DFT results

| compound | space group | system | functional | remark | result |
|---|---|---|---|---|---|
| B2 MgSc | Pm-3m | - | SevenNet-0 (machine-learned potential) | - | cell volume per atom 23.3 A^3/atom |
| PdMn | P-6m2 | - | DFT (PBEsol) | not the ground state | enthalpy of formation 0.12 eV per atom |
| AlW₃ | Immm | uniaxial strain ε = +1.2% along [001] | DFT (PBE) | - | cell volume per atom 15.9 A^3/atom |
| Ga₂In₂SSe₃ | - | sheet, strained +4.8% along both in-plane axes | r2SCAN meta-GGA | - | calculated energy gap 1.17 eV |
| Zr₂Hf₃Se₆Te₄ | P3m1 | - | SCAN | - | density of states N(E) averaged over approximately EF ± 0.4 eV 0.201 states/eV per atom |
| Ba2TiTaO6 | P4/mmm | +3.38% shear strain between [100] and [001] | SevenNet-0 (machine-learned potential) | - | lowest zone-centre optic mode frequency (negative when imaginary) 87.37 cm^-1 |
| Sn₄SiC₃ | Pmm2 | external pressure of 1 GPa | rVV10 | - | density of states N(E) averaged over approximately EF ± 0.2 eV 0.360 states/eV per atom |
| NbTaS₅ | Amm2 | - | DFT (PBEsol) | - | enthalpy of formation -0.64 eV per atom |
| ReSTe | P-6m2 | external pressure of 2 GPa | DFT-LDA | - | density of states N(E) averaged over approximately EF ± 0.2 eV 0.849 states/eV per atom |
| MoWO₆ | Pmma | biaxial ε∥ = -1%, (100) plane | DFT (PBE) | - | E_strain 3.654 meV per atom; average in-plane stress (tensile positive) -3.758 GPa |
| Fe₃GaO₆ | R3 | - | DFT (PBEsol) | doubtful | directional harmonic mean hole mass ⟨1/mh*⟩⁻¹ 1.772 m_0 |
| Mg3ZnO4 | P4/mmm | - | DFT (PBE) | - | compression modulus 155 GPa |
| SiZrTa2O8 | P-4m2 | - | DFT (PBE) | - | density of states N(E) averaged over approximately EF ± 0.4 eV 0.387 states/eV per atom |
| NiAgCo | P3m1 | uniaxial strain ε = -0.75% along [0001] | vdW-DF | doubtful | magnetic moment per atom 0.00 μB per atom |
| NiCoGeSi | Pmmm | - | DFT-LDA | - | density of states N(E) averaged over approximately EF ± 0.2 eV 0.581 states/eV per atom; mean Fermi velocity ⟨vF⟩ 4.641 10⁵ m/s |
| CdSeMoO6 | - | sheet, +1.5% biaxial strain in its plane | CHGNet 0.3.0 (machine-learned potential) | - | E_strain 2.048 meV per atom; mean normal membrane stress (tension positive) 1.365 N/m |